At the RPBE on rescaled r2SCAN geometries level, one N atom captured by the Si monovacancy in orthorhombic IrSi (Pnma) (N next to 4 Ir, host Ir displaced off the lattice sites) (remark: not checked against measurements) shows a ZPE-uncorrected E_bind(N_i–vacancy) with attraction taken as positive of 0.92 eV and an energy released when the vacancy captures an interstitial N atom (positive if exothermic, with r²SCAN zero-point correction) of 0.94 eV. According to RPBE on rescaled r2SCAN geometries, one N atom captured by the Al monovacancy in cubic AlNi (Pm-3m) (N next to 2 Ni and 3 Al, one Ni atom moved from its own site to a site of Al) (remark: not checked against measurements; the lone vacancy reconstructs, with one Ni atom moved from its own site to a site of Al) has a ZPE-uncorrected E_bind(N_i–vacancy) with attraction taken as positive of 1.06 eV and an energy released when the vacancy captures an interstitial N atom (positive if exothermic, with r²SCAN zero-point correction) of 1.06 eV. According to r2SCAN meta-GGA, N trapped at a vacancy of Si in TiSi2 (Fddd) (N next to 1 Si and 3 Ti) (remark: not checked against measurements) has a ZPE-uncorrected E_bind(N_i–vacancy) with attraction taken as positive of 1.13 eV and an interstitial N–vacancy binding energy including zero-point energy (positive = attractive) of 1.16 eV. According to r2SCAN meta-GGA, N trapped at a vacancy in Ti (P63/mmc) (N next to 6 Ti) (remark: not checked against measurements; a site further from the vacancy may bind it more) has a ZPE-uncorrected E_bind(N_i–vacancy) with attraction taken as positive of -0.13 eV and an interstitial N–vacancy binding energy including zero-point energy (positive = attractive) of -0.13 eV. According to RPBE on rescaled r2SCAN geometries, one N atom captured by the C monovacancy in cubic TaC (Fm-3m) (N next to 6 Ta) (remark: not checked against measurements) has a ZPE-uncorrected E_bind(N_i–vacancy) with attraction taken as positive of 4.89 eV and an energy released when the vacancy captures an interstitial N atom (positive if exothermic, with r²SCAN zero-point correction) of 4.95 eV. At the RPBE on rescaled r2SCAN geometries level, N trapped at a vacancy of Ni in NiSi (Pnma) (N next to 3 Si and 1 Ni) (remark: not checked against measurements) shows a ZPE-uncorrected E_bind(N_i–vacancy) with attraction taken as positive of 1.81 eV and an energy released when the vacancy captures an interstitial N atom (positive if exothermic, with r²SCAN zero-point correction) of 1.81 eV. According to r2SCAN meta-GGA, one N atom captured by the Rh monovacancy in cubic AlRh (Pm-3m) (N next to 4 Al and 1 Rh) (remark: not checked against measurements) has a ZPE-uncorrected E_bind(N_i–vacancy) with attraction taken as positive of 2.39 eV and an interstitial N–vacancy binding energy including zero-point energy (positive = attractive) of 2.39 eV. According to RPBE on rescaled r2SCAN geometries, one N atom captured by the Sc monovacancy in cubic ScAl3 (Pm-3m) (N next to 4 Al and 1 Sc) (remark: not checked against measurements) has a ZPE-uncorrected E_bind(N_i–vacancy) with attraction taken as positive of 0.23 eV and an energy released when the vacancy captures an interstitial N atom (positive if exothermic, with r²SCAN zero-point correction) of 0.23 eV.